[transition-state theory on r2SCAN+rVV10 (no better than guessing on published processes)] bare W(110) versus β-Si3N4(0001) with 6.0 Si-H and 6.0 NH per nm², initial uptake of tetrakis(dimethylamido)hafnium with no inhibitor, precursor at 10 Pa (remark: this method missed its lab check on sticking probabilities; first steps on ideal surfaces, not a film's selectivity; this approach missed its lab check on selectivity; uptake on W(110) may be too high): log10 of the uptake rate on W(110) over that on H-terminated Si3N4 (150 °C) = 14.8, log10 of the uptake rate on W(110) over that on H-terminated Si3N4 (250 °C) = 14.1, log10 of the uptake rate on W(110) over that on H-terminated Si3N4 (350 °C) = 13.5